Calculated properties

ωB97X-D3(BJ) gives gaseous SeH(NiPr2) (name: (diisopropylamido)hydridoselenium) a Hirshfeld charge on the Se atom of 0.05 e, a Hirshfeld charge on the lone H on the central Se of 0.02 e and a Hirshfeld charge on the diisopropylamido ligand of -0.07 e.